Calculations on a Zn atom (bonded to 4 O at 1.90 to 2.08 Å) in InGaZnO4 (amorphous) (undefected host, quenched structure no. 7) with r2SCAN with semicore states (remark: such values missed their lab check; a learned potential made the glass) yield a ⁶⁷Zn quadrupole coupling C_Q (eQV_zz/h) of 17.8 MHz.